low-density non-crystalline InGaZnO₄ (mass density 5.53 g/cm³), Zn atom (bonded to 5 O at 1.91 to 2.43 Å), melt-quench model no. 7, without defects by r²SCAN (remark: such values missed their lab check; a learned potential made the glass; the sign means little, as η is near 1) => C_Q(⁶⁷Zn) -26.6 MHz, EFG tensor asymmetry 0.99